First-principles data

- baddeleyite-type HfO2, osmium-for-hafnium substitution, spin-polarized, total moment 2 μB at charge state 0 and 1 μB at charge state -1: hybrid DFT (HSE06) (remark: such values missed their lab check) relaxation energy (charge 0, from the geometry of charge -1) 0.85 eV, Huang Rhys factor (charge 0, from the geometry of charge -1) 16, effective phonon energy (charge 0, along the 0/-1 configuration coordinate) 46 meV, relaxation energy (charge -1, from the geometry of charge 0) 0.84 eV, Huang Rhys factor (charge -1, from the geometry of charge 0) 16, effective phonon energy (charge -1, along the 0/-1 configuration coordinate) 45 meV